pristine ruthenium (0001) substrate, surface Ru atom (bonded to 9 Ru, and to N of the adsorbate; 0.1 Å above the adsorbate-free surface's top heavy atom) beside reacted N2O (split into N2 (on Ru) and O (on Ru)), at a coverage of 0.99/nm²
functional: PBEsol ΔSCF on r2SCAN+rVV10 geometries
remark: other products may be lower
binding energy of the Ru 3d5/2 photoemission line (zero at the Fermi level, calibrated using one measured line): 279.95 eV
XPS chemical shift of Ru 3d5/2 from the substrate component: -0.05 eV